r²SCAN+rVV10 predicts that Al_2 adsorbed on the (2×1) O/W(110) surface with 0.50 ML O in triply coordinated sites (best structure found, including reacted configurations) (remark: it reacts with the surface, and a lower structure may well be missing) has a shortest Al-Al distance within the cluster of 2.71 Å, a shortest distance to a surface O atom of 1.72 Å, a net Bader charge on the cluster of 3.34 e, a net Hirshfeld spin moment on the cluster of 0.0 μB and an adhesion energy against the free cluster frozen in this shape (positive if bound) of 6.30 eV. r²SCAN+rVV10 gives an adsorbed aluminum cluster of 2 atoms on clean TiC(100) (lowest-energy flat-lying configuration) a shortest Al-Al distance within the cluster of 2.58 Å, a shortest distance to a surface C atom of 1.95 Å, a net Hirshfeld spin moment on the cluster of 1.4 μB and an adhesion energy against the free cluster frozen in this shape (positive if bound) of 4.59 eV.